At the optB88-vdW level, T2-Al2C2Mg shows a computed E_g of 1.86 eV.